Calculated properties

When a complex of an Al monovacancy and a N monovacancy (VAl–VN) in wurtzite AlN (charge +1, spin 1/2, about C1 symmetry, nucleus: N with 3 Al at 1.86 to 1.88 Å, with the most spin) is calculated with HSE06, the nitrogen-14 hyperfine interaction tensor eigenvalue closest to zero is -6.40 MHz, the ¹⁴N A-tensor eigenvalue of intermediate magnitude is -6.52 MHz, the ¹⁴N HFC tensor principal value of greatest magnitude is 104 MHz and the core spin-polarisation contribution to the ¹⁴N Fermi contact term is -36.5 MHz. When Mg on Ga's site in wurtzite GaN [P63mc] (charge 0, spin 1/2, about C1 symmetry, nucleus: N with 4 Ga at 1.94 to 1.96 Å, 3.13 Å from the atom with the most spin, mean of 2 alike) is calculated with HSE06 (remark: may not be the lowest state of this charge; the cell is far too small for this state), the nitrogen-14 hyperfine interaction tensor eigenvalue closest to zero is -1.01 MHz, the ¹⁴N A-tensor eigenvalue of intermediate magnitude is -1.02 MHz, the ¹⁴N HFC tensor principal value of greatest magnitude is 3.52 MHz and the core spin-polarisation contribution to the ¹⁴N Fermi contact term is -1.54 MHz.